Calculated properties

compound; space group; case; functional; remark; result
CH2C* on tetragonal MoSi2(110) (Mo/Si termination); -; -; rev-vdW-DF2; -; "sum of net atomic Bader charges over the adsorbate -1.67 e; ΔWF on adsorption, 1.25 nm² per adsorbate -0.02 eV; highest harmonic wavenumber of the adsorbate 3068 cm⁻¹"
PtSi (platinum silicide); Pnma; free-standing (010) nanofilm (thickness 0.9 nm), 5 monolayers; PBEsol on rescaled r²SCAN geometries; this method missed its lab check on elements' work functions; Φ 5.00 eV
Fe (iron); Im-3m; cleavage along the (110) plane, cut across the 1.97 Å interlayer gap; GGA-PBEsol; not checked against measurements; "Griffith work of fracture after relaxation in a 1×1 in-plane cell (both fracture surfaces together) 5.88 J m-2; unrelaxed cleavage energy (total for both faces) 5.89 J m-2; maximum traction under rigid separation 40.1 GPa; crack opening at the maximum of the traction–separation curve 0.6 Å; unrelaxed work of separation per bond broken 0.50 eV"
H monomer on W(110); -; -; r²SCAN+rVV10; -; "minimum adatom–W distance at the TS of the lowest-barrier hop 1.88 Å; Δz from the clean surface's topmost atom, at the saddle point of the hop with the lowest activation energy 1.35 Å; net atomic charge from Bader analysis at the saddle of the easiest hop -0.47 e; adatom local spin magnetic moment, magnitude, by Hirshfeld analysis at the saddle of the minimum-barrier hop 0.00 Bohr magnetons"